Calculated properties

We ran DFT (PBEsol) on orthorhombic ZnSiP<sub>2</sub> (space group No. 33) and found that its median photon energy of the optical transitions is 4.281 eV.

We ran HSE06 hybrid DFT on trigonal ordered Mg<sub>0.5</sub>Cd<sub>0.25</sub>Zn<sub>0.25</sub>S (space group No. 156) (+2.4% equibiaxial strain in (0001)) and found that its cell volume per atom is 23.3 Å^3/atom.